Simulation summary

crystal & space group & case & theory & remark & result \\
\hline
tetragonal MgIn$_{2}$Te$_{4}$ & I$\bar{4}$ & - & r2SCAN+rVV10 & - & largest principal effective mass of holes 0.78 m₀; vertical energy spacing from the valence band edge to the next band below 0.00 eV; smallest vertical gap to the next band up among states near the conduction band edge 0.36 eV; smallest energy separation to the next band among states near the valence band maximum 0.00 eV \\
hexagonal ScCo$_{2}$Zn$_{3}$ & P6/mmm & spin-restricted & r2SCAN & - & formation energy per atom -0.07 eV atom⁻¹ \\
rhombohedral TlLu(SO$_{4}$)$_{2}$ & R$\bar{3}$ & - & r2SCAN+rVV10 & - & computed lowest direct bandgap 6.02 eV \\
Ga2AsS2 & P-3m1 & - & HSE06 & - & computed lowest direct bandgap 2.20 eV \\
monoclinic CuZrTaS$_{5}$ & P2$_{1}$/m & - & r2SCAN+rVV10 & - & density 4.97 g/cm3; energy relative to competing phases 41 meV atom⁻¹; cohesive energy 5.43 eV atom⁻¹ \\
CaAl2O(BO3)2 & R32 & - & r2SCAN, static, by perturbation theory & - & powder-averaged static SHG coefficient 0.85 pm/V; max. static d$_{eff}$ (all polarizations parallel) 1.23 pm/V \\
HfZr2O & P63/mmc & - & r2SCAN & - & density 8.82 g/cm3; energy relative to competing phases 124 meV atom⁻¹; cohesive energy 6.53 eV atom⁻¹; DOS at the Fermi level 0.77 per eV per atom \\
tetragonal Tl$_{2}$InTaTe$_{4}$ & I$\bar{4}$2m & - & r2SCAN+rVV10 & - & cell volume per atom 35.1 A^3/atom \\
monoclinic Na$_{5}$Ir$_{2}$(HF$_{2}$)F$_{10}$ & C2 & - & PBEsol & - & formation energy per atom -2.04 eV atom⁻¹ \\
NaIrPbH6 & F-43m & - & r2SCAN & - & computed E$_{gap}$ 2.33 eV \\
KIn2F7 & Cmmm & - & r2SCAN & without LO-TO splitting & highest-frequency Γ mode without LO–TO splitting 546 cm-1 \\
orthorhombic Sc$_{5}$Pt$_{2}$ & Ibam & - & r2SCAN & - & density 7.12 g/cm3; energy relative to competing phases 25 meV atom⁻¹; cohesive energy 5.37 eV atom⁻¹; DOS at the Fermi level 0.93 per eV per atom \\
rhombohedral Sr$_{2}$PI & R$\bar{3}$m & - & HSE06 with spin-orbit coupling & - & computed E$_{gap}$ 2.23 eV \\
monoclinic SrMg$_{2}$TeO$_{6}$ & C2/m & - & r2SCAN & - & formation energy per atom -2.38 eV atom⁻¹ \\
triclinic PbSn(BF$_{4}$)F$_{3}$ & P1 & - & HSE06 & - & computed E$_{gap}$ 5.62 eV \\
orthorhombic NaMgSb & Pnma & - & r2SCAN & - & conduction-band effective mass 0.51 m₀ \\